DFT-PBEsol run on monoclinic RbAgAlF6 (C2) (remark: doubtful: the average over energy may be far from the value at the Fermi level itself, and can even change the other way) finished: density of states N(E) averaged over approximately EF ± 0.2 eV = 0.689 states/eV per atom
DFT-PBEsol run on CaScTaIr2 (I-4m2) (remark: without LO-TO splitting) finished: highest optical phonon frequency at Γ = 285 cm^-1
r2SCAN+D3(BJ)-ATM run on triclinic MgTlAlSeTe3 (P1) finished: E_f = -0.61 eV/atom
DFT (r2SCAN) run on tetragonal SrTe2 (I4/mcm) (remark: without LO-TO splitting) finished: highest optical phonon frequency at Γ = 181 cm^-1